Task: estimate the PBEsol result for LuCuO2 in R-3m, no. 166 (remark: without LO-TO splitting).
Answer: top zone-centre optical mode 685 cm^-1

Q: What does PBEsol give for Ni2InTe in Pbcm, no. 57 (remark: without LO-TO splitting)?
A: The top zone-centre optical mode is 265 cm^-1.

Task: estimate the SevenNet-0 (machine-learned potential) result for FeCoPt in Imm2, no. 44 (remark: without LO-TO splitting).
Answer: top zone-centre optical mode 198 cm^-1

Q: What does r²SCAN give for CoNi3 in Imm2 (remark: without LO-TO splitting)?
A: The top zone-centre optical mode is 299 cm^-1.

Q: What does PET-MAD-S 1.6 (machine-learned potential) give for Hg2Zn3SeTe4 in R3m (remark: without LO-TO splitting)?
A: The top zone-centre optical mode is 217 cm^-1.

Task: estimate the MACE-MPA-0 (machine-learned potential) result for ZrAg5 in C2/m (remark: without LO-TO splitting).
Answer: top zone-centre optical mode 156 cm^-1

Q: What does MACE-MPA-0 (machine-learned potential) give for LaAuZn2 in Cmcm, no. 63 (remark: without LO-TO splitting)?
A: The top zone-centre optical mode is 164 cm^-1.

Q: What does PET-OMat-S (machine-learned potential) give for Mg3RhPt2In3 in P-62m (remark: without LO-TO splitting)?
A: The top zone-centre optical mode is 245 cm^-1.

Task: estimate the rVV10 result for NiNb2S6 in C2/m, no. 12 (remark: without LO-TO splitting).
Answer: top zone-centre optical mode 385 cm^-1

Task: estimate the PBEsol result for Li4IrO4 in I4/m, no. 87 (remark: not the ground state; without LO-TO splitting).
Answer: top zone-centre optical mode 714 cm^-1

Task: estimate the PET-OMat-S (machine-learned potential) result for Hf4RhIn in P4/mmm, no. 123 (remark: without LO-TO splitting).
Answer: top zone-centre optical mode 161 cm^-1

Task: estimate the PET-OMat-S (machine-learned potential) result for Fe4Pt5 in I4/mmm, no. 139 (remark: without LO-TO splitting).
Answer: top zone-centre optical mode 226 cm^-1

Task: estimate the EAM (force field) result for Co4PtNi2 in R3m, no. 160 (remark: without LO-TO splitting).
Answer: top zone-centre optical mode 308 cm^-1

Task: estimate the PET-OMat-S (machine-learned potential) result for MnCoNi2 in I4/mmm, no. 139 (remark: without LO-TO splitting).
Answer: top zone-centre optical mode 271 cm^-1

Q: What does PBEsol give for Pt6Cu5As in Immm, no. 71 (remark: without LO-TO splitting)?
A: The top zone-centre optical mode is 233 cm^-1.

Q: What does MACE-MPA-0 (machine-learned potential) give for La6P5S in C2/m (remark: without LO-TO splitting)?
A: The top zone-centre optical mode is 259 cm^-1.

Q: What does PBEsol give for Sr3RhIn3Sn2 in P-62m, no. 189 (remark: without LO-TO splitting)?
A: The top zone-centre optical mode is 152 cm^-1.

Task: estimate the PBEsol result for Sc2BiSe in R3m, no. 160 (remark: without LO-TO splitting).
Answer: top zone-centre optical mode 233 cm^-1

Q: What does SevenNet-l3i5 (machine-learned potential) give for HfIr8 in I4/mmm (remark: without LO-TO splitting)?
A: The top zone-centre optical mode is 179 cm^-1.

Task: estimate the SevenNet-l3i5 (machine-learned potential) result for Hf2WSi2 in P4/mbm, no. 127 (remark: without LO-TO splitting).
Answer: top zone-centre optical mode 407 cm^-1

Q: What does PET-MAD-S 1.6 (machine-learned potential) give for Ru3ZnSi2 in P4/mmm, no. 123 (remark: without LO-TO splitting)?
A: The top zone-centre optical mode is 394 cm^-1.

Q: What does PBEsol give for LaAuCu2 in R3m, no. 160 (remark: without LO-TO splitting)?
A: The top zone-centre optical mode is 205 cm^-1.

Q: What does PBEsol give for LaZnRhGe2 in I-4m2, no. 119 (remark: without LO-TO splitting)?
A: The top zone-centre optical mode is 220 cm^-1.

Task: estimate the r²SCAN result for MnCoGa in I4mm (remark: without LO-TO splitting).
Answer: top zone-centre optical mode 270 cm^-1

Task: estimate the PET-OMat-S (machine-learned potential) result for CdSnAsSb in R3m, no. 160 (remark: without LO-TO splitting).
Answer: top zone-centre optical mode 208 cm^-1

Q: What does PBEsol give for Pt3Ni7 in Pmm2, no. 25 (remark: without LO-TO splitting)?
A: The top zone-centre optical mode is 273 cm^-1.

Task: estimate the r²SCAN result for La3FeC3 in Cmcm (remark: doubtful; without LO-TO splitting).
Answer: top zone-centre optical mode 645 cm^-1

Q: What does PBEsol give for RuFeIr4 in Pmmm, no. 47 (remark: without LO-TO splitting)?
A: The top zone-centre optical mode is 218 cm^-1.

Q: What does SevenNet-0 (machine-learned potential) give for AgGa4Al3 in C2/m, no. 12 (remark: doubtful: it relaxed to a cell whose proportions differ from the given one's by over 8%; without LO-TO splitting)?
A: The top zone-centre optical mode is 259 cm^-1.

Q: What does MACE-MPA-0 (machine-learned potential) give for Y3Au4Ga2 in C2/m, no. 12 (remark: without LO-TO splitting)?
A: The top zone-centre optical mode is 193 cm^-1.

Q: What does PBEsol give for VMo4GeSi2 in I4/mcm, no. 140 (remark: without LO-TO splitting)?
A: The top zone-centre optical mode is 410 cm^-1.

Q: What does PET-OMAD-S (machine-learned potential) give for LaGa2Si2 in P-3m1, no. 164 (remark: without LO-TO splitting)?
A: The top zone-centre optical mode is 302 cm^-1.